Calculated properties

compound; symmetry; system; functional; result
monoclinic Tl2Pb2Se3; C2/m; (110) surface plane, 12.4 Å film; HSE; calculated Eg^dir 1.774 eV
monoclinic AuAgSn4; C2/m; Ge at the Sn position (Ge_Sn), 1 in 16; HSE; DOS near EF (about ±0.4 eV) 0.364 states/eV per atom